compound & space group & system & method & remark & ΔH$_f$ [eV/atom] \\
\hline
Sr2Pt2Sn & C2/c & - & SevenNet-l3i5 (machine-learned potential) & - & -0.89 \\
Hf$_2$Pt$_2$InSb & I$\bar{4}$2d & - & N12 & - & -0.81 \\
Ti$_3$Ni$_4$Bi$_4$ & I$\bar{4}$2m & - & DFT-HSE06 & - & -0.37 \\
V5GaAl2 & I4/mmm & - & PET-OMat-S (machine-learned potential) & - & -0.17 \\
TiNb$_3$CN$_3$ & R3m & - & optB88-vdW & doubtful: it includes the strain energy of another functional's geometry & -1.25 \\
Nb$_2$MoVS$_8$ & P$\bar{6}$m2 & - & DFT-r2SCAN & doubtful: it includes the strain energy of another functional's geometry & -1.11 \\
BiSbSTe2 & Cm & sheet, 1 layer & PET-OMAD-S+D3(BJ) (machine-learned potential) & - & -0.10 \\
MgScPd$_4$Ga$_2$ & R$\bar{3}$m & - & DFT-PBEsol & - & -0.80 \\
SnSi$_3$S$_4$Te$_4$ & P1 & - & LAK & doubtful: it includes the strain energy of another functional's geometry & -0.36 \\
HfTi$_3$Bi$_2$P$_2$ & P3m1 & - & DFT-PBEsol & - & -0.85 \\
Ta$_5$Mn$_4$Fe & P4/mmm & - & DFT-PBEsol & - & -0.26 \\
In$_6$Te$_3$SeS$_4$ & P1 & - & PET-OMat-S (machine-learned potential) & - & -0.40 \\